formula & case & theory & remark & result \\
\hline
an isolated pair of neutral Ga and Hf atoms & lowest electronic state found, head-on collision, by centre-of-mass energy & scalar-relativistic ωB97M-V & not checked against measurements & distance of closest approach at 300 eV 0.877 Å; distance of closest approach at 1000 eV 0.657 Å; distance of closest approach at 3000 eV 0.481 Å \\
an isolated pair of neutral Al and Si atoms & lowest electronic state found, head-on collision, by centre-of-mass energy & scalar-relativistic LDA & not checked against measurements & distance of closest approach at 1000 eV 0.3775 Å; distance of closest approach at 3000 eV 0.2317 Å \\
Al + Os system (two neutral atoms in free space) & head-on impact, CM-frame energies, lowest electronic state obtained & scalar-relativistic r²SCAN & not checked against measurements; lacks spin-orbit coupling, which matters here & distance of closest approach at 1 eV 1.754 Å; distance of closest approach at 3 eV 1.678 Å; distance of closest approach at 10 eV 1.509 Å; distance of closest approach at 30 eV 1.289 Å; distance of closest approach at 100 eV 1.023 Å \\
Ti + Nb system (two neutral atoms in free space) & head-on impact, CM-frame energies, lowest electronic state obtained & scalar-relativistic LDA & not checked against measurements & distance of closest approach at 1000 eV 0.575 Å; distance of closest approach at 3000 eV 0.3957 Å \\
Si + Pd system (two neutral atoms in free space) & head-on impact, CM-frame energies, lowest electronic state obtained & scalar-relativistic CCSD(T) & not checked against measurements; less sure, as one determinant describes the pair poorly & distance of closest approach at 300 eV 0.771 Å \\
an isolated pair of neutral Be and Ga atoms & lowest electronic state found, head-on collision, by centre-of-mass energy & scalar-relativistic MP2 & not checked against measurements & distance of closest approach at 1 eV 1.795 Å; distance of closest approach at 3 eV 1.549 Å; distance of closest approach at 10 eV 1.256 Å; distance of closest approach at 30 eV 0.964 Å; distance of closest approach at 100 eV 0.692 Å; distance of closest approach at 300 eV 0.4924 Å \\
an isolated pair of neutral Cr and Kr atoms & lowest electronic state found, head-on collision, by centre-of-mass energy & scalar-relativistic ωB97M-V & not checked against measurements & distance of closest approach at 1000 eV 0.564 Å; distance of closest approach at 3000 eV 0.3902 Å \\
Al + Tc system (two neutral atoms in free space) & head-on impact, CM-frame energies, lowest electronic state obtained & scalar-relativistic CCSD(T) & not checked against measurements & distance of closest approach at 1 eV 1.822 Å; distance of closest approach at 3 eV 1.705 Å; distance of closest approach at 30 eV 1.267 Å; distance of closest approach at 100 eV 0.997 Å; distance of closest approach at 300 eV 0.747 Å; distance of closest approach at 1000 eV 0.513 Å \\
free pair of neutral strontium atoms & head-on impact, CM-frame energies, lowest electronic state obtained & scalar-relativistic MP2 & not checked against measurements & distance of closest approach at 1 eV 3.270 Å; distance of closest approach at 3 eV 2.649 Å; distance of closest approach at 10 eV 1.964 Å; distance of closest approach at 30 eV 1.572 Å; distance of closest approach at 100 eV 1.205 Å; distance of closest approach at 300 eV 0.907 Å \\
Ga + Sb system (two neutral atoms in free space) & head-on impact, CM-frame energies, lowest electronic state obtained & scalar-relativistic ωB97M-V & not checked against measurements & distance of closest approach at 1000 eV 0.644 Å; distance of closest approach at 3000 eV 0.4609 Å \\
Al + Bi system (two neutral atoms in free space) & head-on impact, CM-frame energies, lowest electronic state obtained & scalar-relativistic Hartree-Fock & not checked against measurements & distance of closest approach at 300 eV 0.834 Å; distance of closest approach at 1000 eV 0.585 Å; distance of closest approach at 3000 eV 0.4047 Å \\
Si + P system (two neutral atoms in free space) & head-on impact, CM-frame energies, lowest electronic state obtained & scalar-relativistic LDA & not checked against measurements & distance of closest approach at 1 eV 1.514 Å; distance of closest approach at 3 eV 1.463 Å; distance of closest approach at 10 eV 1.339 Å; distance of closest approach at 30 eV 1.142 Å; distance of closest approach at 100 eV 0.849 Å; distance of closest approach at 300 eV 0.613 Å \\
Nb + Xe system (two neutral atoms in free space) & head-on impact, CM-frame energies, lowest electronic state obtained & scalar-relativistic r²SCAN & not checked against measurements & distance of closest approach at 1000 eV 0.711 Å; distance of closest approach at 3000 eV 0.508 Å \\
an isolated pair of neutral He and Ga atoms & lowest electronic state found, head-on collision, by centre-of-mass energy & scalar-relativistic PBE0 & not checked against measurements & distance of closest approach at 1000 eV 0.2272 Å; distance of closest approach at 3000 eV 0.128 Å \\
F + Tc system (two neutral atoms in free space) & head-on impact, CM-frame energies, lowest electronic state obtained & scalar-relativistic PBE0 & not checked against measurements & distance of closest approach at 1000 eV 0.4579 Å; distance of closest approach at 3000 eV 0.2994 Å \\
Ar + Hf system (two neutral atoms in free space) & head-on impact, CM-frame energies, lowest electronic state obtained & scalar-relativistic ωB97M-V & not checked against measurements & distance of closest approach at 300 eV 0.831 Å; distance of closest approach at 1000 eV 0.592 Å; distance of closest approach at 3000 eV 0.4206 Å \\
an isolated pair of neutral Sc and As atoms & lowest electronic state found, head-on collision, by centre-of-mass energy & scalar-relativistic PBE0 & not checked against measurements & distance of closest approach at 1000 eV 0.533 Å; distance of closest approach at 3000 eV 0.3679 Å \\
Al + Sr system (two neutral atoms in free space) & head-on impact, CM-frame energies, lowest electronic state obtained & scalar-relativistic LDA & not checked against measurements & distance of closest approach at 1 eV 2.239 Å; distance of closest approach at 3 eV 2.012 Å; distance of closest approach at 10 eV 1.657 Å; distance of closest approach at 30 eV 1.341 Å; distance of closest approach at 100 eV 1.016 Å; distance of closest approach at 300 eV 0.731 Å \\
N + Cl system (two neutral atoms in free space) & head-on impact, CM-frame energies, lowest electronic state obtained & scalar-relativistic MP2 & not checked against measurements & distance of closest approach at 1 eV 1.245 Å; distance of closest approach at 3 eV 1.190 Å; distance of closest approach at 10 eV 1.077 Å; distance of closest approach at 30 eV 0.930 Å; distance of closest approach at 100 eV 0.736 Å; distance of closest approach at 300 eV 0.520 Å \\
Mg + Pd system (two neutral atoms in free space) & head-on impact, CM-frame energies, lowest electronic state obtained & scalar-relativistic PBE0 & not checked against measurements & distance of closest approach at 1000 eV 0.510 Å; distance of closest approach at 3000 eV 0.3405 Å \\
an isolated pair of neutral Fe and Ag atoms & lowest electronic state found, head-on collision, by centre-of-mass energy & scalar-relativistic r²SCAN & not checked against measurements & distance of closest approach at 1 eV 1.897 Å; distance of closest approach at 3 eV 1.774 Å; distance of closest approach at 10 eV 1.564 Å; distance of closest approach at 30 eV 1.330 Å; distance of closest approach at 100 eV 1.056 Å; distance of closest approach at 300 eV 0.820 Å \\
an isolated pair of neutral Na and Tc atoms & lowest electronic state found, head-on collision, by centre-of-mass energy & scalar-relativistic CCSD(T) & not checked against measurements; less sure, as one determinant describes the pair poorly & distance of closest approach at 1 eV 2.083 Å; distance of closest approach at 3 eV 1.850 Å; distance of closest approach at 300 eV 0.702 Å \\
H + Nb system (two neutral atoms in free space) & head-on impact, CM-frame energies, lowest electronic state obtained & scalar-relativistic LDA & not checked against measurements & distance of closest approach at 1 eV 1.183 Å; distance of closest approach at 3 eV 1.104 Å; distance of closest approach at 10 eV 0.940 Å; distance of closest approach at 30 eV 0.740 Å; distance of closest approach at 100 eV 0.518 Å; distance of closest approach at 300 eV 0.3339 Å \\
an isolated pair of neutral Si and Ag atoms & lowest electronic state found, head-on collision, by centre-of-mass energy & scalar-relativistic MP2 & not checked against measurements & distance of closest approach at 1 eV 1.760 Å; distance of closest approach at 3 eV 1.662 Å; distance of closest approach at 10 eV 1.476 Å; distance of closest approach at 30 eV 1.254 Å; distance of closest approach at 100 eV 1.003 Å; distance of closest approach at 1000 eV 0.535 Å \\
I + Os system (two neutral atoms in free space) & head-on impact, CM-frame energies, lowest electronic state obtained & scalar-relativistic Hartree-Fock & not checked against measurements; lacks spin-orbit coupling, which matters here & distance of closest approach at 1 eV 2.143 Å; distance of closest approach at 3 eV 2.023 Å; distance of closest approach at 10 eV 1.812 Å; distance of closest approach at 30 eV 1.572 Å; distance of closest approach at 100 eV 1.284 Å \\
Cl + Lu system (two neutral atoms in free space) & head-on impact, CM-frame energies, lowest electronic state obtained & scalar-relativistic MP2 & not checked against measurements & distance of closest approach at 1 eV 1.716 Å; distance of closest approach at 3 eV 1.662 Å; distance of closest approach at 10 eV 1.528 Å; distance of closest approach at 30 eV 1.324 Å; distance of closest approach at 300 eV 0.814 Å; distance of closest approach at 1000 eV 0.580 Å \\
N + Te system (two neutral atoms in free space) & head-on impact, CM-frame energies, lowest electronic state obtained & scalar-relativistic r²SCAN & not checked against measurements & distance of closest approach at 1 eV 1.502 Å; distance of closest approach at 3 eV 1.445 Å; distance of closest approach at 10 eV 1.324 Å; distance of closest approach at 30 eV 1.154 Å; distance of closest approach at 100 eV 0.909 Å; distance of closest approach at 300 eV 0.671 Å \\
free pair of neutral xenon atoms & head-on impact, CM-frame energies, lowest electronic state obtained & scalar-relativistic r²SCAN & this method missed its lab check on noble gases' repulsion below 80 eV & distance of closest approach at 1000 eV 0.756 Å; distance of closest approach at 3000 eV 0.539 Å \\
C + Ir system (two neutral atoms in free space) & head-on impact, CM-frame energies, lowest electronic state obtained & scalar-relativistic r²SCAN & not checked against measurements & distance of closest approach at 300 eV 0.646 Å; distance of closest approach at 1000 eV 0.445 Å; distance of closest approach at 3000 eV 0.2967 Å \\
Al + La system (two neutral atoms in free space) & head-on impact, CM-frame energies, lowest electronic state obtained & scalar-relativistic Hartree-Fock & not checked against measurements & distance of closest approach at 1 eV 2.264 Å; distance of closest approach at 3 eV 2.082 Å; distance of closest approach at 10 eV 1.748 Å; distance of closest approach at 30 eV 1.448 Å; distance of closest approach at 100 eV 1.103 Å; distance of closest approach at 300 eV 0.801 Å \\
C + Al system (two neutral atoms in free space) & head-on impact, CM-frame energies, lowest electronic state obtained & scalar-relativistic ωB97M-V & not checked against measurements & distance of closest approach at 1000 eV 0.2805 Å; distance of closest approach at 3000 eV 0.1538 Å \\
an isolated pair of neutral Tc and Hg atoms & lowest electronic state found, head-on collision, by centre-of-mass energy & scalar-relativistic PBE0 & not checked against measurements & distance of closest approach at 1000 eV 0.740 Å; distance of closest approach at 3000 eV 0.542 Å \\